First-principles data

1. Zr2PdAl [P4/mmm], (110) facet, 6.4 Å film: HSE12s WF 3.90 eV
2. MnRh2Al3 [P4/mmm], (110) facet, 8.3 Å film: BLYP net magnetic moment μ 0.41 μB/atom
3. RuO2 [P42/mnm], Cd substituting for Ru, 25% Cd: r2SCAN (remark: doubtful: the average over energy may be far from the value at the Fermi level itself, and can even change the other way) density of states within about 0.4 eV of the Fermi energy 0.582 states/eV per atom
4. Fe2TlSe2 [I4/mmm], (100) surface, 7.2 Å film: r2SCAN net magnetic moment μ 1.38 μB/atom
5. MgAl2GeN4 [I-42m], (100) surface, 9.0 Å film: LDA electron affinity (EA) 6.16 eV
6. La3CuGeS7 [P63], Cl substituting for S (site 2 of 3), 1 in 14: HSE06 energy of substitution 0.97 eV
7. Ca6Sn2NF [Fm-3m]: PBEsol V/N 22.8 Å³/atom
8. Cd7HgS7Se [R3m], neutral Se on the S site (site 3 of 7), 48-atom cell, from the pure elements: r2SCAN+D4 (remark: doubtful: it includes the strain energy of another functional's geometry) formation energy 0.21 eV